1. fcc Cu(100)/orthorhombic CoAsS(100) interface, fit 4: r2SCAN+rVV10 (remark: this method failed a lab check: work of separation) work of separation 2.04 J/m²
2. α-W(110)/cubic La₂Hf₂O₇(110) interface: r2SCAN+rVV10 shortest distance across 1.88 Å, interface dipole 2.03 eV
3. Ti-terminated Ti₂AlN(0001) covered by Tl(0001): r2SCAN+rVV10 work of separation 2.34 J/m², work of adhesion (at most twice the metal's surface energy) 0.938 J/m², contact angle 0 degrees, spacing 2.43 Å
4. monoclinic Sb₂AsS₂(201̄)/orthorhombic Sb₂S₃(100) interface: r2SCAN+rVV10 with HSE06 band edges valence offset (film less substrate) 1.22 eV, conduction offset (film less substrate) 0.0376 eV
5. Si0.78125Ge0.21875/Si0.1875Ge0.8125 on Si0.78125Ge0.21875(001): HSE06+SOC electron barrier from the first layer into the second 0.259 eV, hole barrier from the first layer into the second -0.619 eV, calculated first layer's gap 1.04 eV, calculated second layer's gap 0.678 eV
6. cubic ScAl₃(100)/hcp Lu(101̄0) interface: r2SCAN+rVV10 work of separation 2.88 J/m², shortest distance across 2.78 Å, contact potential 0.706 eV
7. scheelite CaWO₄(112) contacted by hexagonal Pr(0001): r2SCAN+rVV10 with HSE06 band edges (remark: this method failed a lab check: a barrier's change between two metals on one substrate; 4f levels left out) electron barrier 0.822 eV, hole barrier 4.76 eV
8. anti-ThCr2Si2-type La₂BiO₂(101)/cubic InP(110) interface: r2SCAN+rVV10 (remark: this method failed a lab check: work of separation) work of separation 0.754 J/m²
9. hexagonal Ho(101̄1)/cubic ScPtSb(110) interface: r2SCAN+rVV10 (remark: this method failed a lab check: work of separation) work of separation 2.49 J/m²
10. sulvanite-type Cu₃TaTe₄(110) contacted by delafossite PtCoO₂(011̄2): r2SCAN+rVV10 with HSE06 band edges (remark: this method failed a lab check: a barrier's change between two metals on one substrate) electron barrier 1.02 eV, hole barrier 0.617 eV
11. Im-3m K(110) on C2/c ZnSiO3(010): r2SCAN+rVV10 (remark: this method failed a lab check: work of separation) work of separation 1.28 J/m²
12. rhombohedral BaSnF₆(011̄2)/rhombohedral Al₂O₃(011̄2) interface, fit 2: r2SCAN+rVV10 work of separation 1.56 J/m², shortest distance across 1.72 Å, interface dipole 0.110 eV
13. Pnma LaYO3(100) on Fm-3m Cs2TeCl6(110): r2SCAN+rVV10 work of separation 0.805 J/m², shortest distance across 1.86 Å, interface dipole -0.416 eV
14. VTe₅ (vanadium telluride) (space group Cmcm): r2SCAN+rVV10 energy of formation -0.2 eV/atom
15. Hf on AlSb(110): r2SCAN with HSE06 band edges (remark: this method failed a lab check: a barrier's change between two contacts on one III–V crystal; this method failed a lab check: a barrier's change between two nitrides or other such compounds on Si or Ge) electron barrier 0.660 eV, hole barrier 0.911 eV
16. fcc Cu(110)/tetragonal CuBSe₂(110) interface: r2SCAN+rVV10 shortest distance across 2.09 Å, interface dipole -0.128 eV